Simulation summary

Calculations on Na2CdZrO4 (space group I-4, tetragonal) with MACE-MPA-0 (machine-learned potential) (remark: without LO-TO splitting) yield a highest zone-center phonon frequency of 675 cm-1. With r2SCAN, we obtain for Ag2ZnBr4 (space group I-4, tetragonal) (remark: without LO-TO splitting) a highest zone-center phonon frequency of 209 cm-1. Calculations on Li2AlGaSe4 (space group I-4, tetragonal) with r2SCAN (remark: without LO-TO splitting) yield a highest zone-center phonon frequency of 360 cm-1. Calculations on hafnium germanate (HfGeO4) (space group P-42_1m, tetragonal) with PET-OMAD-S (machine-learned potential) (remark: without LO-TO splitting) yield a highest zone-center phonon frequency of 799 cm-1. With PBEsol, we obtain for Ba2ScAgO4 (space group P4/mmm, tetragonal) (remark: without LO-TO splitting) a highest zone-center phonon frequency of 620 cm-1. With r2SCAN, we obtain for Li2TlBiO4 (space group I-42m, tetragonal) (remark: without LO-TO splitting) a highest zone-center phonon frequency of 484 cm-1. Calculations on CaAs2 (space group P2_1/m, monoclinic) with MACE-MPA-0 (machine-learned potential) (remark: without LO-TO splitting) yield a highest zone-center phonon frequency of 188 cm-1. With PET-MAD-S 1.6 (machine-learned potential), we obtain for ordered Zr2Se0.5S0.5 (space group P-6m2, hexagonal) (remark: without LO-TO splitting) a highest zone-center phonon frequency of 297 cm-1.